Calculated properties

Q: What does RPBE//rev-vdW-DF2 give for the reaction HI* → H* + I* on Rh(111) precovered with 11.9 F per nm² (1.01 nm² cell) (remark: any barrier to entering the layer is left out; no saddle, as the path falls straight to the products)?
A: The apparent barrier along the proposed path, referenced to the gas-phase reactant is 0.65 eV.